Simulation summary

cubic RuTe₂, 6 GPa / DFT (PBEsol) / N(E) within ~0.4 eV of EF 0.558 states/eV per atom
ordered Si₀.₅Ge₀.₂₅Sn₀.₂₅ (Cm), uniaxial strain ε = -1% along [100] / DFT (PBEsol) / N(E) within ~0.4 eV of EF 0.117 states/eV per atom / energy relative to the unstrained structure 0.671 meV/atom / uniaxial stress σ (positive in tension) -0.835 GPa
Sn₃MoSe₆Te₂ (Pm) / rev-vdW-DF2 / N(E) within ~0.4 eV of EF 0.470 states/eV per atom
Pb₃ZrNb₂O₉ (P4/mmm), ε_biax = +2% in the (001) plane, all other strains zero / LAK / N(E) within ~0.4 eV of EF 0.312 states/eV per atom
Nb₇MoN₈ (Pmm2), +0.8% biaxial strain parallel to (010) / DFT (PBE) / N(E) within ~0.4 eV of EF 0.245 states/eV per atom / energy relative to the unstrained structure 2.737 meV/atom / average in-plane stress (tensile positive) 5.297 GPa
TaCr₂ (P6₃/mmc), 5 GPa / vdW-DF-cx / N(E) within ~0.4 eV of EF 0.924 states/eV per atom
TaSiC₂ (P3m1), P3m1-type order, 25% pairs of dissimilar atoms / r2SCAN meta-GGA (remark: doubtful: the average over energy may be far from the value at the Fermi level itself, and can even change the other way) / N(E) within ~0.4 eV of EF 0.223 states/eV per atom
Ni₄Cu₅Sn₃ (P3m1) / vdW-DF2 / N(E) within ~0.4 eV of EF 0.552 states/eV per atom
RePtS2Te2 (Imm2) / DFT (PBEsol) / N(E) within ~0.4 eV of EF 0.472 states/eV per atom
Ba₃Mo₂O₇ (I4/mmm), -3% biaxial strain parallel to (110) / DFT (PBEsol) / N(E) within ~0.4 eV of EF 0.341 states/eV per atom / energy relative to the unstrained structure 24.07 meV/atom / average in-plane stress (tensile positive) -9.362 GPa
Li2Mn3GaO8 (R-3m), +2.25% shear strain between [11-20] and [0001] / DFT (PBEsol) / N(E) within ~0.4 eV of EF 0.247 states/eV per atom / spin polarisation near the Fermi level -95.45 % / maximum spin magnetic moment on a single atom 2.513 Bohr magnetons / energy relative to the unstrained structure 0.932 meV/atom / shearing stress 1.341 GPa
TiV3Co4Si4 (Pm) / DFT-LDA / N(E) within ~0.4 eV of EF 0.767 states/eV per atom
Ni₇Al₂Sn₂ (P6̄m2) / DFT (PBEsol) / N(E) within ~0.4 eV of EF 0.600 states/eV per atom
Pb₃Ge₁₃ (P3m1), 1 GPa / SCAN / N(E) within ~0.4 eV of EF 0.163 states/eV per atom
antiperovskite MgCCo3 (Pm-3m), no spin / DFT (PBE) / N(E) within ~0.4 eV of EF 0.947 states/eV per atom / energy relative to the ferromagnetically initialized state 15.86 meV per Co atom
HfVS₄ (P3̄m1), +2% biaxial strain parallel to (0001) / DFT (PBE) / N(E) within ~0.4 eV of EF 0.423 states/eV per atom / spin polarisation near the Fermi level 80.34 % / maximum spin magnetic moment on a single atom 1.140 Bohr magnetons
InGaSiO₄ (C2/m) / LAK / N(E) within ~0.4 eV of EF 0.141 states/eV per atom
CaNi₄O₈ (R3̄m) / DFT (PBE) (remark: doubtful) / N(E) within ~0.4 eV of EF 0.495 states/eV per atom / spin polarisation near the Fermi level 35.64 %
Li₄NbAu₃O₈ (C2/m) / revPBE / N(E) within ~0.4 eV of EF 0.332 states/eV per atom
SiZrTa₂O₈ (P4̄m2) / DFT (PBEsol) / N(E) within ~0.4 eV of EF 0.377 states/eV per atom
Au₉InSn₂ (P2) / DFT (PBE) / N(E) within ~0.4 eV of EF 0.293 states/eV per atom
TiNb₂N₃ (C2/c) / DFT (PBE) / N(E) within ~0.4 eV of EF 0.442 states/eV per atom / highest zone-center phonon frequency of the computed cell 584.4 cm-1 / relative energy vs. C2/m ordering 4.742 meV/atom
HfTi₂TaO₈ (Imm2), at the lattice parameters of HfTi₂VO₈ / r²SCAN+rVV10 / N(E) within ~0.4 eV of EF 0.292 states/eV per atom / spin polarisation near the Fermi level 73.43 % / maximum spin magnetic moment on a single atom 0.456 Bohr magnetons
NbMo3S7Se (P3m1), at 4 GPa / GFN1-xTB (tight binding) / N(E) within ~0.4 eV of EF 0.289 states/eV per atom